Computed values

MACE-MPA-0 (machine-learned potential) gives As substituting for O in spinel ZnGa2O4 [Fd-3m] (1 in 16) a substitution energy E_sub of 6.38 eV.

EAM (force field) predicts that the (100) surface of CoPtPdNi [I-4m2] (7.5 Å film) has a specific surface energy of 2.10 J/m^2.

r2SCAN+rVV10+SOC predicts that tetragonal Ba2Ga7In [P-4m2] has a N(E) within ~0.4 eV of E_F of 0.262 states/eV per atom.

HSE predicts that a (10-10) slab of As2NiTi6 (about 12 Å thick (on the ordered crystal's own axes)) has a theoretical electronic band gap of 0.00 eV.

GGA-PBEsol gives Cr8C5P3 [C2] a N(E) within ~0.4 eV of E_F of 0.547 states/eV per atom.

r2SCAN+D3(BJ) predicts that monoclinic SSe3SnTa [Pm] has an a of 6.022 Å, a unit-cell parameter b of 3.630 Å, a lattice parameter c of 6.717 Å, a mass density of 6.432 g cm⁻³, a mean nearest-neighbor separation of 2.562 Å and an angle β between the conventional lattice vectors a and c of 91.12 °.

r²SCAN predicts that SrNi2Ge2 [I4/mmm] has a N(E) within ~0.2 eV of E_F of 0.583 states/eV per atom.

LDA+U gives a tetragonal Br4F2Rb2V(101) slab [I4/mmm] (11.6 Å film) an EA of 4.92 eV.

HSE gives an As-on-Si substitution (AsSi) (site 5 of 8) in monoclinic C2GeSi4 [Cm] (1 in 24) a N(E) within ~0.4 eV of E_F of 0.143 states/eV per atom.

r²SCAN predicts that a triclinic Au3Ge2(110) slab [P-1] (8.9 Å film) (remark: doubtful) has a N(E) within ~0.2 eV of E_F of 0.338 states/eV per atom.

PET-OMat-S (machine-learned potential) gives a monoclinic CaGa4(010) slab [C2/m] (9.1 Å film) (remark: doubtful) a specific surface energy of 0.79 J/m^2.

GGA-PBEsol gives a rhombohedral N2Nb3(10-11) slab [R-3c] (8.7 Å film) a work function of 3.35 eV.

r²SCAN gives a Cd-on-In substitution (CdIn) in tetragonal InMg2Nb [P4/mmm] (1 in 8) a substitution energy E_sub of 0.46 eV.

HSE gives the (11-20) surface of K2SiH6 [P-3m1] (10.6 Å film) an EA of 1.97 eV.

r2SCAN+SOC gives a tetragonal PdPt8(110) slab [I4/mmm] (11.7 Å film) a N(E) within ~0.2 eV of E_F of 1.627 states/eV per atom.

PET-OMat-S (machine-learned potential) predicts that LaLu3Cr4C2Si4 [Amm2] has a volume per atom of 16.2 Å3/atom.

GGA-PBEsol gives a neutral Cu-on-Au antisite (CuAu) in cubic AuCu4La [F-43m] (24-atom cell) a N(E) within ~0.4 eV of E_F of 0.459 states/eV per atom.

PET-OMAD-S (machine-learned potential) gives rhombohedral C3Hf2Ta2 [R3m] a volume per atom of 13.0 Å3/atom.

MACE-MPA-0 (machine-learned potential) predicts that a monoclinic Ag2SiTe3(010) slab [Cc] (6.6 Å film) has a specific surface energy of 0.19 J/m^2.

r2SCAN+rVV10 gives tetragonal Al5Ni2Pt2Ru [P4mm] a N(E) within ~0.2 eV of E_F of 0.357 states/eV per atom.

PET-OMat-S (machine-learned potential) gives orthorhombic Ni4Si4Ti3 [Immm] a B_0 of 165 GPa.

r²SCAN gives a (110) film of Ta5W4Ru (about 9 Å thick, with Cu for the outermost Ru) a work function of 4.83 eV.

r2SCAN+D3(BJ)-ATM gives a neutral missing Ba atom (VBa) in cubic Ba4LiO12Ta3 [Im-3m] (40-atom cell) a M_tot per cell of 2 μ_B and a maximum atom-resolved spin moment of 0.175 μ_B.

HSE predicts that P substituting for Se in a sheet of Mo2S2SeTe (1 in 6) (remark: doubtful) has a valence band maximum below the vacuum level of 5.40 eV.